First-principles data

DFT-r2SCAN predicts that Sc3Al (space group Pm-3m) (remark: metallic, and in good metals electrons carry most of the heat) has an electronic thermal conductivity from the Wiedemann–Franz law at 300 K of 16 W/m·K, a B/G of 1.44, a longitudinal elastic wave velocity (vl) of 6.39 km s⁻¹, a transverse sound velocity of 3.84 km s⁻¹, an average acoustic velocity of 4.25 km s⁻¹, a T_Debye of 452 K and a κ_min of 1.0 W/m·K. DFT-r2SCAN predicts that TaNiRh2 (space group P4/mmm) (remark: metallic, and in good metals electrons carry most of the heat) has an electronic thermal conductivity from the Wiedemann–Franz law at 300 K of 36 W/m·K, a B/G of 1.94, a longitudinal elastic wave velocity (vl) of 5.77 km s⁻¹, a transverse sound velocity of 3.19 km s⁻¹, an average acoustic velocity of 3.55 km s⁻¹, a T_Debye of 442 K and a κ_min of 1.2 W/m·K. DFT-r2SCAN gives PtAl6Ge2 (space group P-62m) (remark: metallic, and in good metals electrons carry most of the heat) a Wiedemann–Franz estimate of the electron thermal conductivity in PBEsol at 300 K of 30 W/m·K, a B/G of 2.97, a longitudinal elastic wave velocity (vl) of 4.96 km s⁻¹, a transverse sound velocity of 2.39 km s⁻¹, an average acoustic velocity of 2.68 km s⁻¹, a T_Debye of 312 K and a κ_min of 0.83 W/m·K. DFT-r2SCAN predicts that SrMg (space group Pm-3m) (remark: metallic, and in good metals electrons carry most of the heat) has an electronic thermal conductivity from the Wiedemann–Franz law at 300 K of 39 W/m·K, a B/G of 1.70, a longitudinal elastic wave velocity (vl) of 3.82 km s⁻¹, a transverse sound velocity of 2.19 km s⁻¹, an average acoustic velocity of 2.44 km s⁻¹, a T_Debye of 218 K and a κ_min of 0.41 W/m·K.